Simulation summary

Task: estimate the r2SCAN+rVV10 result for the etch step (*O)3Si(OH) + H2O(g) → (*O)2Si(OH)2 + *OH (H2O breaking the Si-O back bond) on low quartz SiO2(10-10) with 7.6 vicinal silanols per square nanometre (supercell cross-section 1.31 nm²).
Answer: highest occupied level of the slab (before the step, relative to vacuum) -8.50 eV, lowest unoccupied level of the slab (before the step, relative to vacuum) -2.06 eV and change in the cell's outward dipole (at the transition state, from the surface before the step) 0.20 e Å

Q: What does r2SCAN+rVV10 give for the etch step (*Ge)2(*GeH)Ge(OH) + HF(g) → (*Ge)2GeF(OH) + *GeH2 (HF breaking the Ge-Ge dimer bond) on (2×1)-reconstructed Ge(100) surface with each dimer atom capped by a single H (supercell cross-section 1.28 nm²) (remark: its k-points omit Γ, so the gap may be too wide)?
A: The highest occupied level of the slab (before the step, relative to vacuum) is -4.93 eV and the lowest unoccupied level of the slab (before the step, relative to vacuum) is -3.55 eV.

Q: What does r2SCAN+rVV10 give for the reaction N-H* + N-Ta(NMe2)4* → (N)2Ta(NMe2)3* + HNMe2 (later ligand exchange; following N-H* + Ta(NMe2)5 → N-Ta(NMe2)4* + HNMe2; the grafted Ta is bonded to one NH of the surface) on β-Si3N4(0001) with 6.0 NH2 and 6.0 NH per nm² (1.50 nm² cell) (remark: may be largely strain)?
A: The highest occupied level of the slab (after the step, with any gaseous product gone, relative to vacuum) is -4.21 eV, the lowest unoccupied level of the slab (after the step, with any gaseous product gone, relative to vacuum) is -1.51 eV and the change in the cell's outward dipole (after the step, with any gaseous product gone, from the surface before the step) is 0.21 e Å.

Q: What does r2SCAN+rVV10 give for the etch step (*Si)2(*SiBr)SiBr + H2O(g) → (*Si)2(*SiBr)Si(OH) + HBr(g) (H2O replacing Br) on (2×1)-reconstructed Si(100) surface with each dimer atom capped by a single Br (supercell cross-section 1.18 nm²) (remark: its k-points omit Γ, so the gap may be too wide)?
A: The highest occupied level of the slab (before the step, relative to vacuum) is -5.95 eV, the lowest unoccupied level of the slab (before the step, relative to vacuum) is -4.47 eV, the highest occupied level of the slab (after the step, with any gaseous product gone, relative to vacuum) is -5.91 eV and the lowest unoccupied level of the slab (after the step, with any gaseous product gone, relative to vacuum) is -4.41 eV.

Task: estimate the r2SCAN+rVV10 result for the etch step *GaCl2 + Cl2(g) → *GaCl2-Cl + Cl (on 1 As), where Cl is shared with Ga (Cl2 splitting its Cl-Cl bond; once the site has reacted with 2 Cl2) on clean GaAs(110) (supercell cross-section 1.35 nm²) (remark: its k-points omit Γ, so the gap may be too wide).
Answer: highest occupied level of the slab (before the step, relative to vacuum) -6.20 eV and lowest unoccupied level of the slab (before the step, relative to vacuum) -4.49 eV

Q: What does r2SCAN+rVV10 give for the reaction O-H* + Zr(NEt2)4 → O-Zr(NEt2)3* + HNEt2 (first ligand exchange) on monoclinic ZrO2(-111) bearing 4.5 bridging OH per nm² (hydroxylated) (slab area 1.33 nm² per cell)?
A: The highest occupied level of the slab (before the step, relative to vacuum) is -6.53 eV, the lowest unoccupied level of the slab (before the step, relative to vacuum) is -2.10 eV and the change in the cell's outward dipole (at the transition state, from the surface before the step) is 0.19 e Å.